{"formula": "O vacancy with 2 added F atoms near the amorphous Al₂O₃/amorphous InGaZn₄O₇ interface", "case": "depth in a-InGaZn₄O₇ = 2.2 Å, relative to interface 1", "xc": "r²SCAN", "remark": "one site in one model; not checked against measurements", "E_bind (>0 if bound) with respect to 2 separate F_i at 7.0 Å inside a-InGaZn₄O₇, EF at the a-InGaZn₄O₇ conduction-band minimum [eV]": 1.03}